DSH gives K3AlP2 (Ibam) (+1.6% biaxial strain in the (001) plane) a computed energy gap of 1.9 eV.
DFT (r2SCAN) predicts that Cu$_3$In$_2$Ni (P$\bar{3}$m1) ((10$\bar{1}$0) in-plane biaxial strain of -1.2%) has a lowest optical-branch frequency at the BZ center (negative for an imaginary mode) of 73.01 1/cm.